Simulation summary

When a dilute O solute in Sc3HfC2 (space group R-3m) is calculated with r2SCAN, the heat of solution of O on C's site is -6.61 eV, the heat of solution of O on C's site at saturation is 0.24 eV and the change of volume by one atom of O on C's site is -5.1 Å³.